non-crystalline In-Zn oxide of metal composition In:Zn = 2:1, In atom (with a share of the trapped electrons; neighbours O at 2.13, 2.15, 2.25 and 2.25 Å; nearest metal In at 2.81 Å; 1.94 Å from the defect) at an O vacancy holding one H (charge -1; as H on metal; the missing O was bonded to 3 In and 1 Zn; nearest metals In at 1.9 Å, In at 2.1 Å, In at 2.6 Å, Zn at 2.7 Å and In at 2.9 Å) | LAK ΔSCF on r2SCAN geometries (remark: not checked against measurements; a learned potential made the glass; it may ionize in a larger cell; metals trap two of the electrons, and in HSE06 such forms are almost never as stable as charge +1; without the cell's charged background, about 0.2 eV higher per unit of positive charge) | indium 3d core-level binding energy minus its mean value in the film without defects -0.23 eV
CO* dissociation to C* and O* on Mo(321) at a precoverage of 9.0 CO nm⁻², in-plane cell area 1.11 nm² | harmonic transition-state theory on optB88-vdW//rev-vdW-DF2 (remark: the same calculation in rev-vdW-DF2 missed its lab check on clean surfaces' barriers; the surface itself rearranges; the layer rearranges into a lower form than its reference; the layer has a lower arrangement that the search missed; counts from the reactant's rearranged layer; the search may have missed a lower arrangement of the layer; no saddle was found on the path) | log10 of the forward rate coefficient in s⁻¹ at 200 °C 13.0 | log10 of the forward rate coefficient in s⁻¹ at 300 °C 13.1 | log10 of the forward rate coefficient in s⁻¹ at 400 °C 13.1
AFE Pbca Hf0.5Zr0.5O2 containing substitutional N (3.12% of anion sites) and compensating O vacancies (1.56% of O sites), lattice-matched to the polar phase's (111) plane under -2% biaxial strain, own minimum-energy orientation, cation disorder from a single Hf16Zr16O61N2 SQS | DFT (LDA) (remark: not checked against measurements) | min(apc, bpc, cpc) 4.958 angstrom | intermediate pseudo-cubic cell parameter 4.999 angstrom | longest pseudocubic lattice parameter 5.151 angstrom
4H-SiC, pair made of vanadium substituting for Si and P substituting for C, polytype 4H, total charge Q = +2, local symmetry C_3v | PBEsol at r2SCAN's lattice | average distance between the defect P atom and 3 neighboring Si atoms 2.186 angstrom
the reaction Zr(C2H5)CpCl2* → Zr(C2H4)CpCl2* + H* on Al-terminated D023-ZrAl3(110) | RPBE//rev-vdW-DF2 (remark: this method puts whole depositions too far uphill; a bond is so stretched that an adsorbate may be little more than its pieces) | ΔE_rxn (species adsorbed separately) 0.09 eV
gas-phase protolytic ligand exchange between RhF6 and CH3CH(CH3)OH forming Rh(CH3CH(CH3)O)F5 and HF | transition-state theory with Eckart tunneling on PBE0-D3(BJ)//ωB97X-D3(BJ) (remark: the same calculation in ωB97M-V missed its lab check on rates; in ωB97M-V at 300 °C it's limited by collisions, so only an upper bound; needs a change of spin, so may be far slower; overstated, as the saddle lies below the reactants) | log10 k at 100 °C (quartet path, high-pressure limit, k in cm³ molecule⁻¹ s⁻¹) -9.8 | log10 k at 200 °C (quartet path, high-pressure limit, k in cm³ molecule⁻¹ s⁻¹) -10.4 | log10 k at 300 °C (quartet path, high-pressure limit, k in cm³ molecule⁻¹ s⁻¹) -10.9 | log10 k at 400 °C (quartet path, high-pressure limit, k in cm³ molecule⁻¹ s⁻¹) -11.2
V_N–2H complex near the Al2O3/GaN(0001) interface, 1.5 Å deep in GaN, interface 1, Ga-face (0001) GaN/Al2O3 | DFT-r2SCAN (remark: one site in one model; one charge is only metastable; an unsure charge correction; the same calculation in HSE06 missed its lab check) | -1/-3 CTL relative to the GaN VBM 3.21 eV | -2/-3 CTL relative to the GaN VBM 3.21 eV
non-crystalline In-Ga oxide of metal composition In:Ga = 1:5, O atom (bonded to 3 Ga at 1.83 to 2.04 Å) (the higher in coupling of 2 such), pristine, quenched model 3 | DFT-r2SCAN (remark: such values missed their lab check; a learned potential made the glass) | ¹⁷O quadrupole coupling constant (C_Q) 6.02 MHz | electric field gradient asymmetry parameter 0.36
Si dangling bond (backed by three O) with added SH near the interface of SiO2 on Si0.5Ge0.5(001) strained to Si, a-SiO2 side of interface 2, d = 3.2 Å | DFT-r2SCAN (remark: one site in one model; the site was built around H, so may be tight; a lower structure may be missing; its depth differs with its charge; not checked against measurements) | passivation reaction energy (negative if exothermic) exchanging atoms with orthorhombic S8 and H2 molecules (Fermi level at mid-gap of Si0.5Ge0.5) -2.62 eV | passivation ΔE (exothermic negative) for reaction with H2S giving off 1/2 H2, Fermi level at gap center of Si0.5Ge0.5 -2.34 eV
amorphous Ga-Zn oxide (Ga:Zn = 2:1), O atom (bonded to 2 Ga and 1 Zn; 3.16 Å from the defect) at interstitial H (charge -1; as a hydroxyl; nearest metals Ga at 2.5 Å, Zn at 2.5 Å, Zn at 2.5 Å, Ga at 3.0 Å and Ga at 3.0 Å) | LAK on r2SCAN geometries (remark: such values missed their lab check; a learned potential made the glass; metals trap two of the electrons; includes a lasting rearrangement of the glass) | ¹⁷O quadrupole coupling constant (C_Q) 5.75 MHz
a-InGaZnO (In:Ga:Zn = 2:1:1), O atom (bonded to 3 In and 1 Zn; 3.01 Å from the defect) at interstitial H (charge -1; as H on metal; nearest metals In at 1.8 Å, In at 1.9 Å, Zn at 2.7 Å, Zn at 3.0 Å and In at 3.2 Å) | DFT-r2SCAN (remark: such values missed their lab check; a learned potential made the glass; usually not the lowest form at this charge) | ¹⁷O quadrupole coupling constant (C_Q) -2.61 MHz | electric field gradient asymmetry parameter 0.65
ZnTe (space group F-43m), Al on Zn's site next to Al on Zn's site, charge 0, Cs symmetry, local vibrational mode: the 4th highest of 5 | DFT-r2SCAN | kinetic energy distribution (KED) fraction for one of the two Al atoms in the defect 0.71 | mode kinetic energy fraction on the second of the defect's two Al atoms 0.14 | kinetic energy distribution (KED) fraction for one tellurium atom 2.73 Å from the defect's aluminum 0.05 | fraction of the mode's kinetic energy on a Te atom 2.66 Å from the defect's Al atom (larger fraction of 2 such atoms) 0.03 | squared amplitude of the normalised mass-weighted eigenvector on a Te atom 2.66 Å from the defect Al, smaller of 2 such values 0.03 | vibration angle from a ⟨100⟩ direction for one of the two defect Al atoms 16 deg
Al(CH3)2Cl* on Al/Ir-terminated IrAl(110) with Ir* preadsorbed at 15.6 nm⁻², in-plane cell area 1.02 nm² | RPBE//rev-vdW-DF2 (remark: the same calculation in rev-vdW-DF2 missed its lab check on clean surfaces; a bond is so stretched that an adsorbate may be little more than its pieces; an adsorbed state may be short-lived; it may split as it lands) | E_ads (negative if bound) -1.12 eV | adsorption energy penalty vs. the clean surface (positive = weaker binding) -0.26 eV
zircon-type HfSiO4, vacancy–Y defect pair (V_O–Y_Hf), charge 0, spin 1/2, about Cs symmetry, nucleus: Hf with 8 O at 2.09 to 2.27 Å, 3.64 Å from the atom with the most spin | PBEsol on HSE06 geometries (remark: this charge is never the stable one) | Voronoi spin population of the atom 0.011 electrons
(2×2)-O/Ru(0001) (0.25 ML, hcp hollow), Ru atom (in C6H8Ru; bonded to 4 C, and to O and 3 Ru of the surface) of reacted (benzene)(1,3-cyclohexadiene)ruthenium (split into C6H8Ru (on O and Ru) and C6H6 (with no bond to the surface)), coverage = 0.99/nm2 | r2SCAN+rVV10 (remark: other products may be lower) | d_min(Ru–C) 2.14 angstrom | longest Ru–C bond length 2.15 angstrom | r(Ru_ads–O_surf) 2.10 angstrom | shortest bond length Ru-Ru (to the surface) 2.54 Å | longest bond length Ru-Ru (to the surface) 3.01 Å | height above the topmost non-hydrogen atom of the adsorbate-free surface 0.9 angstrom
Si (space group Fd-3m), Li interstitial at the 30° Shockley partial dislocation, Burgers vector 1/6⟨112⟩, line along ⟨110⟩, glide plane (111), core structure: glide set, with its core atoms paired along the line, one defect per 15.4 Å of line | HSE06 on r2SCAN geometries (remark: not checked against measurements) | most stable charge state at the dislocation core with the Fermi level at mid-gap 1 e | ground-state charge of the defect in bulk material away from the dislocation, EF at the middle of the band gap 1 e
an extra Fe atom in amorphous Si3N4, mean over cells' lowest sites | HSE06 on r2SCAN geometries (remark: not checked against measurements; a learned potential made the glass; the guest binds to a flaw of the glass in some cells; charge or spin leaves the guest in some cells; an electronic state is unsure; this method may prefer other sites) | E(+/0) - E_VBM 2.18 eV
individual Al ad-atom on Al(111) whose topmost layer has one in four atoms replaced by W | r2SCAN+rVV10 (remark: the added element's arrangement is assumed) | nearest-neighbor W distance at the lowest-energy site 2.53 angstrom | adatom z coordinate at its ground-state site, with the clean surface's topmost atom at z = 0 1.96 angstrom | Hirshfeld spin moment (absolute value) of the adsorbed atom at its global-minimum adsorption site 0.00 μ_B
α-quartz SiO2 (space group P3221), Zr on Si's site next to interstitial Cu, charge +2, spin 1/2, about C1 symmetry, nucleus: Cu with 4 O at 1.88 to 2.28 Å, part of the defect and with the most spin | DD-PBE0 on HSE06 geometries | Voronoi spin population of the atom 0.848 electrons
a-Si3N4 surface at coverages of 4.3 nm⁻² for NH2 and 4.3 nm⁻² for NH, etch step (*N)SiF3 + HF(g) + HF(g) → *NH + HF(g) + SiF4(g) (HF breaking the last Si-N back bond, with a second HF as the proton's relay; once the site has reacted with 2 HF; the site also has a dative bond to *NH2), initial coordination shell of Si: three F at 1.61, 1.61 and 1.63 Å, two N at 1.73 and 2.15 Å, rupture of the 1.73 Å bond, supercell area 1.16 nm² | r2SCAN+rVV10 (remark: not checked against measurements; its edge-sharing tetrahedra may be unusually reactive; one patch of a glass that a learned potential made; one site of one small amorphous model; the by-product is still bonded; the surface is metastable, as it has a lower form) | energy of reaction from infinitely separated reactants to surface-bound products prior to desorption -1.54 eV | total desorption energy of the two gaseous products 1.05 eV
ZnInGaO4 (space group R3m), Ba substituting for In, ordered host, defect charge -1, defect density 1E20/cm³, carrier scattering of phonons omitted, direction-averaged | PBEsol (partly with r2SCAN force constants) + T-matrix and Boltzmann transport (remark: the same calculation in r2SCAN missed its lab check on dopants that give free carriers; the defect's scattering is probably a little low; the real, disordered material conducts heat much less well) | lattice thermal conductivity κL at 200 K 28.9 W/m·K | lattice thermal conductivity κL at 400 K 13.3 W/m·K | lattice thermal conductivity κL at 600 K 8.76 W/m·K
the reaction SiH3N(CH3)2* → SiH2N(CH3)2* + H* on Si-terminated Mo3Si(110) precovered with 5.9 I per nm², 1.35 nm² cell | RPBE//rev-vdW-DF2 (remark: the layer rearranges into a higher form than its reference, and a lower one may exist; getting through the layer probably has a higher barrier) | ETS relative to the gas-phase reactant 2.37 eV
initially bare m-WO3(001) after adsorption of 2.8 HBr/nm², removal of one surface atom as WO2Br2(g), surface area of 1.08 nm² per cell | RPBE//r2SCAN+rVV10 (remark: not checked against measurements; an upper bound) | minimum removal energy over the sites sampled, any ligands coming from the surface 0.82 eV
a-InGaZnO (In:Ga:Zn = 4:2:3), H atom (neighbours Zn at 1.68 Å (which has 3 O), Zn at 1.70 Å (3 O); nearest O at 2.69 and 2.73 Å) at an O vacancy holding one H (charge 0; as H on metal; the missing O was bonded to 1 In, 1 Ga and 2 Zn; nearest metals Zn at 1.8 Å, Ga at 1.9 Å, Zn at 2.1 Å, In at 2.6 Å and Zn at 3.3 Å) | HSE06 on r2SCAN geometries (remark: not checked against measurements; a learned potential made the glass; it may ionize in a larger cell; this form is never the stable one in HSE06) | isotropic hyperfine constant A_iso of ¹H 91 MHz | ¹H HFCC (smallest-magnitude principal component) 88.0 MHz | middle eigenvalue of the ¹H hyperfine matrix (ordered by magnitude) 89.0 MHz | A_max(¹H) (hyperfine principal value of largest magnitude) 96.0 MHz